DFT results

KLi2CrH6 in Pnnm, #58
functional: r²SCAN
total magnetic moment per atom: 0.00 μB per atom